Calculated properties

monoclinic Bi₂O₃(0 1 0) slab, 4.0 Å film by rSCAN → VBM depth below vacuum 5.6 eV
MgTiO₃, (0001) surface slab, about 9 Å thick, with Sn for the outermost Mg by HSE03 → VBM depth below vacuum 6.4 eV
orthorhombic KNa₂AuO₂(0 0 1) slab (Pnnm), 5.9 Å film by DFT-PBE → VBM depth below vacuum 3.2 eV
beta-GaN(1 1 0) slab, 7.9 Å film by DFT-PBEsol → VBM depth below vacuum 5.8 eV; vs expt.: GaN (P63mc): ionisation energy 7.5 eV (p-type; sum of electron affinity and band gap)